DFT results

band alignment in G0W0 (on r²SCAN's bands) run on Ga3Al2O6(AsO4) in C2/m, (100) slab (remark: about 0.8 eV more on a face of like energy) finished: IP (G0W0) = 9.13 eV, one-shot GW electron affinity at the most stable facet = 3.01 eV
band alignment in G0W0 (on r²SCAN's bands) run on LiMgB3C3 in P6322, (0001) slab finished: IP (G0W0) = 4.05 eV, one-shot GW electron affinity at the most stable facet = 2.20 eV
band alignment in G0W0 (on r²SCAN's bands) run on InBrF2 in Cc, (010) slab finished: IP (G0W0) = 10.18 eV, one-shot GW electron affinity at the most stable facet = 5.97 eV
band alignment in G0W0 (on r²SCAN's bands) run on ErMoO4Cl in C2/m, (001) slab (remark: 4f levels left out) finished: IP (G0W0) = 9.90 eV, one-shot GW electron affinity at the most stable facet = 4.52 eV
G0W0 from r²SCAN, with the vacuum from r²SCAN run on hexagonal Nd2O3, (01-11) slab (remark: about 0.5 eV more on a face of like energy; 4f levels left out) finished: IP (G0W0) = 6.57 eV, EA (G0W0) = 0.78 eV
G0W0 from r²SCAN, with the vacuum from r²SCAN run on Ti6Sn4W3MoO32 in P1, (001) slab (remark: from the mean of two unlike faces) finished: IP (G0W0) = 9.86 eV, EA (G0W0) = 6.54 eV
band alignment in G0W0 (on r²SCAN's bands) run on K2NaBiO4 in P2/c, (10-1) slab, atoms: as cut, against: water finished: IP (G0W0) = 6.47 eV, EA (G0W0) = 3.20 eV, conduction-band margin for H₂ generation at pH 7 from one-shot GW = 0.82 eV, G0W0 driving force for oxygen evolution at pH 7 = 1.22 eV, minimum band-edge margin for straddling the water redox potentials at neutral pH at the G₀W₀ level = 0.82 eV
band alignment in G0W0 (on r²SCAN's bands) run on ScP in F-43m, (110) slab finished: IP (G0W0) = 6.17 eV, one-shot GW electron affinity at the most stable facet = 3.57 eV
band alignment in G0W0 (on r²SCAN's bands) run on Al2Si9C9O4 in P3m1, (0001) slab finished: IP (G0W0) = 7.10 eV, one-shot GW electron affinity at the most stable facet = 5.13 eV
band alignment in G0W0 (on r²SCAN's bands) run on BaTiN2 in Pbca, (010) slab finished: IP (G0W0) = 2.53 eV, EA (G0W0) = -0.24 eV
band alignment in G0W0 (on r²SCAN's bands) run on ZrMo2O8 in C2, (001) slab finished: IP (G0W0) = 9.69 eV, one-shot GW electron affinity at the most stable facet = 6.44 eV
band alignment in G0W0 (on r²SCAN's bands) run on Hg2(SO4)F2 in C2/c, (20-1) slab finished: IP (G0W0) = 9.17 eV, EA (G0W0) = 5.89 eV